rhombohedral potassium tetraselenoantimonate [R3c, no. 161] by r2SCAN and r2SCAN+rVV10 => highest polar longitudinal frequency 261 cm-1
orthorhombic La3InS6 [P2_12_12, no. 18] by DFT-r2SCAN (remark: signs depend on the cell's orientation) => piezoelectric strain coefficient (d14) -4.1 pC/N, piezoelectric strain coefficient (d25) -3.3 pC/N, piezoelectric strain coefficient (d36) -11.5 pC/N